Calculations on MgTe2F10 (Ibam, #72) with r²SCAN+rVV10 yield an average atomic basin volume of magnesium from Bader analysis of 5.2 Å3, an average atomic basin volume of tellurium from Bader analysis of 15.3 Å3 and an average atomic basin volume of fluorine from Bader analysis of 14.0 Å3.

With r²SCAN, we obtain for Zr6Zn23 (Fm-3m, #225) an average atomic basin volume of zirconium from Bader analysis of 17.1 Å3 and an average atomic basin volume of zinc from Bader analysis of 15.1 Å3.

With r²SCAN, we obtain for Na2In2S3 (C2/m, #12) an average atomic basin volume of sodium from Bader analysis of 10.2 Å3, an average atomic basin volume of indium from Bader analysis of 23.5 Å3 and an average atomic basin volume of sulfur from Bader analysis of 35.2 Å3.

Calculations on CsLiCeBr6 (P-31c) with r²SCAN+rVV10 yield an average atomic basin volume of cesium from Bader analysis of 39.5 Å3, an average atomic basin volume of lithium from Bader analysis of 3.9 Å3, an average atomic basin volume of cerium from Bader analysis of 18.7 Å3 and an average atomic basin volume of bromine from Bader analysis of 41.5 Å3.

Calculations on C20H12Ag2O4 (C2/c, #15) with r²SCAN+rVV10 yield an average atomic basin volume of silver from Bader analysis of 23.2 Å3, an average atomic basin volume of hydrogen from Bader analysis of 6.4 Å3, an average atomic basin volume of carbon from Bader analysis of 10.1 Å3 and an average atomic basin volume of oxygen from Bader analysis of 15.2 Å3.

With r²SCAN+rVV10, we obtain for Rb2AuAsS4 (P21/m, #11) an average atomic basin volume of rubidium from Bader analysis of 27.6 Å3, an average atomic basin volume of gold from Bader analysis of 29.8 Å3, an average atomic basin volume of arsenic from Bader analysis of 14.2 Å3 and an average atomic basin volume of sulfur from Bader analysis of 31.3 Å3.

With r²SCAN, we obtain for Ti10Sb6P (P-31m) an average atomic basin volume of titanium from Bader analysis of 12.0 Å3, an average atomic basin volume of antimony from Bader analysis of 27.7 Å3 and an average atomic basin volume of phosphorus from Bader analysis of 21.5 Å3.

With r²SCAN, we obtain for Ag3PdF6 (P21/c, #14) an average atomic basin volume of silver from Bader analysis of 18.5 Å3, an average atomic basin volume of palladium from Bader analysis of 12.4 Å3 and an average atomic basin volume of fluorine from Bader analysis of 12.7 Å3.